{"compound": "Al3O3N in the amorphous state", "system": "reaction Al-N + H2 → Al-H + H-N of one molecule with one Al-N bond, mean over 3 typical bonds", "method": "r²SCAN on r²SCAN+rVV10 geometries", "remark": "the same calculation in r2SCAN+rVV10 missed its lab check on reaction energies; a learned potential made the glass; the search is unsure in glasses with a metal; at some sites the attacked bond doesn't fully break", "ΔE_r with respect to the isolated gas molecule and the empty glass host (exothermic if < 0) [eV]": 2.01}
{"compound": "HfNF2 on Hf/N-terminated HfN(100)", "method": "rev-vdW-DF2", "Bader charge on the adsorbate (net) [e]": -0.95, "adsorbate-induced work function change, one adsorbate per 1.03 nm² [eV]": 0.35, "highest harmonic wavenumber of the adsorbate [cm⁻¹]": 760}
{"compound": "Si(100)-(2×1):H with one H per dimer atom", "system": "etch step (*Si)2(*SiH)Si• + COF2(g) → (*Si)2(*SiH)SiF + COF(g) (the dangling bond taking F from COF2), 1.18 nm² cell", "method": "transition-state theory on HSE06-D3(BJ)//r²SCAN+rVV10", "remark": "this method missed its lab check on barriers; semilocal DFT tends to lower or remove radicals' barriers", "base-10 logarithm of the reaction rate in s⁻¹ per unoccupied site, starting from the gaseous reactant at 1 Torr and 25 °C": -16.6, "base-10 logarithm of the reaction rate in s⁻¹ per unoccupied site, starting from the gaseous reactant at 1 Torr and 250 °C": -8.3, "base-10 logarithm of the reaction rate in s⁻¹ per unoccupied site, starting from the gaseous reactant at 1 Torr and 600 °C": -3.6, "log base 10 of the per-second reaction rate constant of the adsorbed species at 25 °C": -9.3, "log base 10 of the per-second reaction rate constant of the adsorbed species at 250 °C": 0.2}
{"compound": "a-InGaO (In:Ga = 3:1)", "system": "O atom (bonded to 2 In and 2 Ga; to 2 In and 1 Ga without the defect; 3.87 Å from the defect) at an O vacancy (charge +2; the missing O was bonded to 3 In and 1 Ga; nearest metals In at 2.1 Å, In at 2.2 Å, In at 2.6 Å, Ga at 2.6 Å and In at 3.6 Å)", "method": "HSE06 on r²SCAN geometries", "remark": "such values missed their lab check; a learned potential made the glass", "C_Q (e²qQ/h) of ¹⁷O [MHz]": 2.76}
{"compound": "homogeneous gas-phase ligand metathesis Ta(CH3)3Cl2 + SiH3N(CH3)2 → Ta(N(CH3)2)(CH3)3Cl + SiH3Cl", "method": "transition-state theory with Eckart tunneling on PW6B95-D3(BJ)//ωB97X-D3(BJ)", "remark": "not checked against measurements", "log10 k at 100 °C (high-pressure limit, k in cm³ molecule⁻¹ s⁻¹)": -26.5, "log10 k at 200 °C (high-pressure limit, k in cm³ molecule⁻¹ s⁻¹)": -24.3, "log10 k at 300 °C (high-pressure limit, k in cm³ molecule⁻¹ s⁻¹)": -22.9, "log10 k at 400 °C (high-pressure limit, k in cm³ molecule⁻¹ s⁻¹)": -21.8}
{"compound": "HfSiO4", "space_group": "I41/amd", "system": "N on O's site next to Ti on Hf's site, in its lowest form at each charge", "method": "hybrid DFT (HSE06)", "remark": "not checked against measurements", "change in charged-state formation energy at E_F = VBM, q = +1, hydrostatic ΔV/V = -1.5% [meV]": -78, "change in charged-state formation energy at E_F = VBM, q = +1, hydrostatic ΔV/V = +1.5% [meV]": 52, "ΔE_form (-2% biaxial strain, (001) plane, q = +1, E_F at VBM) [meV]": -302, "ΔE_form (+2% biaxial strain, (001) plane, q = +1, E_F at VBM) [meV]": 146, "strain-induced shift in formation energy for the lowest-energy defect orientation, uniaxial stress along [100], -1% strain, q = +1, E_F = E_VBM [meV]": -80, "strain-induced shift in formation energy for the lowest-energy defect orientation, uniaxial stress along [100], +1% strain, q = +1, E_F = E_VBM [meV]": 33}
{"compound": "a-InZnO (In:Zn = 1:5)", "system": "O atom (bonded to 2 In and 2 Zn; 3.26 Å from the defect) at an O vacancy holding one H (charge -1; as H on metal; the missing O was bonded to 1 In and 3 Zn; nearest metals Zn at 1.7 Å, Zn at 1.9 Å, In at 2.1 Å, Zn at 2.6 Å and Zn at 2.9 Å)", "method": "LAK on r²SCAN geometries", "remark": "such values missed their lab check; a learned potential made the glass; it may ionize in a larger cell; metals trap two of the electrons, and in HSE06 such forms are almost never as stable as charge +1", "C_Q (e²qQ/h) of ¹⁷O [MHz]": 2.79}
{"compound": "amorphous indium gallium zinc oxide with an atomic ratio of In:Ga:Zn = 3:2:1", "system": "Ga atom (bonded to 5 O; 3.01 Å from the defect) at interstitial H (charge -1; as a hydroxyl; nearest metals In at 2.6 Å, Zn at 2.6 Å, In at 2.7 Å, Ga at 2.8 Å and Ga at 3.0 Å)", "method": "LAK on r²SCAN geometries", "remark": "such values missed their lab check; a learned potential made the glass; it may ionize in a larger cell; metals trap two of the electrons, and in HSE06 such forms are almost never as stable as charge +1", "C_Q(⁷¹Ga) [MHz]": -25.8}